DFT results

Within HSE06, tetragonal IrV is found to have a calculated E_gap of 0.00 eV. Within LDA, a silver zinc phosphate(100) slab (I-4) (10.2 Å film) (remark: doubtful: it includes the strain energy of another functional's geometry) is found to have a surface energy of 0.67 J/m^2. Within HSEsol, an AsCaMg2Sb(11-20) slab (P3m1) (9.0 Å film) is found to have a CBM depth below vacuum of 3.04 eV. A neutral Sc-on-Ag antisite defect in AgPtSc (P4/nmm) (24-atom cell) was studied in HSE06, where its density of electronic states g(E) within roughly 0.4 eV on either side of the Fermi level equals 0.444 states/eV per atom. In2Pd4ScZn (Immm) was studied in MACE-MPA-0 (machine-learned potential) (remark: doubtful: it relaxed to a cell whose proportions differ from the given one's by over 8%), where its θD from the mean sound velocity equals 230.4 K. Within PBEsol, a Pt-on-Ag substitution in AgF6I (Fm-3m) (1 in 4) (remark: doubtful) is found to have a net spin magnetisation per cell of 0.378 Bohr magnetons and a maximum atom-resolved spin moment of 0.035 Bohr magnetons. The (100) surface of Y2Ge3N4O3 (P-421m) (7.8 Å film) was studied in HSEsol, where its calculated E_gap equals 2.01 eV. A neutral Mg interstitial in Mg5Rh4In (P4/mmm) (40-atom cell) was studied in r²SCAN, where its largest atomic shift in the host crystal equals 1.109 Å. Within r2SCAN+rVV10, an I-on-S substitution in germanium disulphide (P42/nmc) (1 in 16) is found to have a ΔE_sub of 1.54 eV. Within r²SCAN, a neutral Cu-on-Ga antisite defect in CuGaO6Si2 (R3) (40-atom cell) is found to have a net spin magnetisation per cell of 2 Bohr magnetons and a maximum atom-resolved spin moment of 0.392 Bohr magnetons. Within HSE12, a Bi-on-Pt substitution in Cu3Au-type InPt3 (4.17% Bi) is found to have a density of electronic states g(E) within roughly 0.4 eV on either side of the Fermi level of 0.340 states/eV per atom. a BiBrMnS2(100) slab (C2/m) (18.7 Å film) was studied in PBEsol (remark: not the ground state), where its electron work function equals 3.91 eV. Within HSE06, a Cl-on-S substitution in CsGdS2 (P63/mmc) (1 in 16) is found to have a calculated max. energy gap near EF of 2.578 eV and a calculated occupied-unoccupied gap of 0.000 eV. AuMg2Rh (P4/mmm) was studied in AM05, where its density of electronic states g(E) within roughly 0.4 eV on either side of the Fermi level equals 0.295 states/eV per atom. Within HSE12s, a slab model of the (010) surface of MnPdTe4 (about 8 Å thick ({11-20} on the underlying hexagonal axes), with Ni for the outermost Mn) is found to have a maximum atom-resolved spin moment of 4.069 Bohr magnetons. A Si-on-P substitution (site 1 of 2) in Al2AsP (R3) (1 in 8) was studied in r²SCAN, where its calculated max. energy gap near EF equals 0.757 eV and its calculated occupied-unoccupied gap equals 0.000 eV. Within r²SCAN, La3Ir3Ga2 (P21/m) is found to have a density of electronic states g(E) within roughly 0.4 eV on either side of the Fermi level of 0.611 states/eV per atom. The (100) surface of KAg2PSe4 (I-42m) (6.8 Å film) was studied in HISS, where its calculated E_gap equals 2.64 eV. Within HSE06, an Au2CaIn(10-10) slab (P63/mmc) (4.1 Å film) is found to have a density of electronic states g(E) within roughly 0.2 eV on either side of the Fermi level of 0.307 states/eV per atom. As2Ga4InSb3 (R3m) was studied in PBEsol (remark: doubtful: it relaxed to a cell whose proportions differ from the given one's by over 8%), where its density of electronic states g(E) within roughly 0.4 eV on either side of the Fermi level equals 0.043 states/eV per atom. Within r²SCAN, a neutral K vacancy in potassium metatantalate (C2/m) (30-atom cell) is found to have a net spin magnetisation per cell of 1 Bohr magnetons and a maximum atom-resolved spin moment of 0.474 Bohr magnetons. Within vdW-DF3-opt1, a GeRhTi(10-10) slab (P63/mmc) (11.2 Å film) is found to have an electron work function of 5.07 eV. Rb substituting for Cs in Cs2PdCl4 (P4/mmm) (8.33% Rb) was studied in r²SCAN, where its calculated max. energy gap near EF equals 1.998 eV and its calculated occupied-unoccupied gap equals 1.998 eV. Within SevenNet-l3i5 (machine-learned potential), NbSc2Si2 (P4/mbm) is found to have an average volume per atom of 18.3 Å³/atom. a PRuSe(010) slab (P21/c) (11.8 Å film) was studied in rev-vdW-DF2, where its CBM depth below vacuum equals 4.92 eV. an Al8Rh(100) slab (I4/mmm) (4.2 Å film) was studied in r2SCAN+SOC, where its surface energy equals 1.17 J/m^2. Within PET-OMat-S (machine-learned potential), MgScHf (P4/nmm) is found to have a lowest zone-centre optic mode frequency (negative when imaginary) of 60.78 1/cm. Br4CsSTa (C2) was studied in PET-MAD-S 1.6 (machine-learned potential), where its polycrystalline shear modulus in the Voigt-Reuss-Hill approximation equals 8.10 GPa, its VRH-averaged elastic modulus E equals 19.42 GPa, its Poisson's ratio (Voigt–Reuss–Hill average) equals 0.199, its aggregate compressional wave velocity VP equals 2.121 km/s, its polycrystalline transverse sound velocity equals 1.300 km/s and its θD from the mean sound velocity equals 133.2 K. Within r2SCAN+SOC, a Nb2Ru5Ti3(101) slab (P4/mmm) (6.0 Å film) is found to have an electron work function of 3.98 eV. Within r2SCAN+SOC, the (010) surface of Pt2Cu13 (P-1) (10.7 Å film) (remark: doubtful: it includes the strain energy of another functional's geometry) is found to have a surface energy of 2.00 J/m^2. Au4Si4Y3 (Immm) was studied in LDA, where its density of electronic states g(E) within roughly 0.4 eV on either side of the Fermi level equals 0.381 states/eV per atom. AsHLi2Sr (Cmcm) was studied in r²SCAN, where its average volume per atom equals 17.3 Å³/atom.